α-cristobalite SiO2(101) with 4.9 single silanols per nm², reaction O-SbBr2* + H2O → O-SbBr(OH)* + HBr (co-reactant's ligand exchange; following O-H* + SbBr3 → O-SbBr2* + HBr; the grafted Sb is bonded to one O of the surface), 1.63 nm² cell; r2SCAN+rVV10; QTAIM (Bader) charge of the reacting Sb atom at the transition state: 1.84 e; QTAIM (Bader) charge of the reacting Br atom at the transition state: -0.35 e